DFT results

## orthorhombic Ba2Sc2O5 in Pbam, orthorhombic
r2SCAN with independent particles and HSE06's gap, at long wavelengths results
zero-frequency birefringence at the independent-particle level: 0.019
n(0) (IPA): 1.97

## monoclinic Cu2VO3(AsO4) in Cm, monoclinic
Boltzmann equation in r2SCAN+U results
mean relative phonon linewidth at 300 K (r2SCAN+U): 17.6 %

## SiSeS in P21/c
HSE06+D3 results
mean atomic volume: 24 Å³ per atom

## (001)-oriented tetragonal ScHfSb surface in P4/nmm, tetragonal
r2SCAN+rVV10 results
surface energy: 1.0 J/m^2

## tetragonal LiPd2In4 in P4/mmm, tetragonal
DFT-r2SCAN results
modulus of rigidity: 34 GPa
E-modulus: 91 GPa

## (110)-oriented orthorhombic Sc11Rh4In9 surface in Cmmm, orthorhombic
r2SCAN+rVV10 results
WF: 3.6 eV

## trigonal BaMg2Cl6 in P-31m, trigonal
DFT-r2SCAN results
magnetic moment: 0.0 μ_B/atom

## rhombohedral SbSiTe3 in R-3, rhombohedral
r2SCAN+rVV10 results
magnetic moment: 0.0 μ_B/atom

## hexagonal Ba5Nb3O13 in P6_3/m, hexagonal
DFT-HSE06 results
calculated E_g (direct): 3.49 eV

## cubic double perovskite PMW
r2SCAN, of the electrons alone, at long wavelengths results
n_max − n_min: 0.000
refraction index: 2.437

## tetragonal LiZn2GaSe4 in I-42m, tetragonal
ensemble Monte Carlo (on r2SCAN's valleys corrected by HSE06) results
transient electron drift velocity averaged over the initial 50 nm at 100 kV/cm: 2.49 10⁷ cm/s
electron drift velocity under an applied field of 100 kV/cm: 0.95 10⁷ cm/s

## zinc-blende GaAs in F-43m, (331) surface
DFT-r2SCAN results
remark: may be polar
surface energy: 1.0 J/m^2
experiment: GaAs (F-43m): surface energy 0.76 J/m² (single crystal, (110) face, double cantilever beam)

## trigonal BiTeI (bismuth tellurium iodide) in P3m1, trigonal
r2SCAN+rVV10 results
modulus of rigidity: 12 GPa
E-modulus: 30 GPa

## (111)-oriented tetragonal OsGa3 surface in P4_2/mnm, tetragonal
DFT-r2SCAN results
remark: may be polar
surface energy: 1.5 J/m^2

## orthorhombic LaNi2Si in Cmcm, orthorhombic
r2SCAN, from the optical spectrum results
free-carrier plasma frequency ω_p: 3.96 eV

## LiBaSb in P63/mmc, (10-12) surface
DFT-r2SCAN results
surface energy: 0.6 J/m^2